DFT results

| formula | symmetry | system | theory | result |
|---|---|---|---|---|
| V3SiC | Pnma | - | HSE06 | average DOS within approximately ±0.4 eV of the Fermi level 0.416 states/eV per atom |
| WTa | R3 | - | rSCAN | average DOS within approximately ±0.4 eV of the Fermi level 0.839 states/eV per atom |
| Nb₄Ta₂As₃P₃ | Cm | W at the Nb position (site 1 of 4), sublattice concentration 1/12 | rev-vdW-DF2 | average DOS within approximately ±0.4 eV of the Fermi level 0.271 states/eV per atom |
| VO₂(R) | - | Se at the O position, 6.25% Se doping | r2SCAN | average DOS within approximately ±0.4 eV of the Fermi level 0.199 states/eV per atom; spin polarization P close to the Fermi level 83.84 %; total magnetic moment per cell 8 μB; maximum atom-resolved spin moment 1.137 μB |
| SnHf₄C₂As | P-6m2 | neutral vacancy on the C sublattice, 32-site supercell | r2SCAN | average DOS within approximately ±0.4 eV of the Fermi level 0.330 states/eV per atom |
| Ni₄Pt₅Fe₄ | I4/m | - | PBEsol | average DOS within approximately ±0.4 eV of the Fermi level 0.994 states/eV per atom; spin polarization P close to the Fermi level -40.92 %; isotropic shear modulus μ (Hill approximation) 84.35 GPa; E_Hill 225.0 GPa; c11 302.5 GPa; c12 188.3 GPa |
| D03 GaFe₃ | - | Sc at the Ga position, 25% Sc doping | PBEsol+SOC | average DOS within approximately ±0.4 eV of the Fermi level 0.927 states/eV per atom; total magnetic moment per cell 25.57 μB; maximum atom-resolved spin moment 2.492 μB; maximum absolute site-resolved orbital moment m_orb 0.088 μB |
| ordered WVS₂.₅Se₁.₅ | P3m1 | Ta at the W position (site 2 of 2), sublattice concentration 1/6 | GAM | average DOS within approximately ±0.4 eV of the Fermi level 0.297 states/eV per atom; spin polarization P close to the Fermi level -6.70 %; total magnetic moment per cell 5.962 μB; maximum atom-resolved spin moment 1.244 μB |
| WVTiSi₆ | P2 | - | r2SCAN | average DOS within approximately ±0.4 eV of the Fermi level 0.347 states/eV per atom |
| AlZnNb₄C₂ | P-6m2 | W at the Nb position (site 1 of 2), sublattice concentration 1/16 | HSE12s | average DOS within approximately ±0.4 eV of the Fermi level 0.370 states/eV per atom |
| Al₆Cu₆Ti | C2/m | - | MS1 | average DOS within approximately ±0.4 eV of the Fermi level 0.314 states/eV per atom |
| InScY₂O | P4/mmm | neutral Y-on-In antisite defect, 30-site supercell | PBEsol | average DOS within approximately ±0.4 eV of the Fermi level 0.775 states/eV per atom |